HSE gives W on Al's site in InAl3As4 in P-43m (an ordered alloy) a nearest-neighbor W-As distance (charge state -1) of 2.54 Å and a W off-site displacement, q = -1 of 0.00 Å.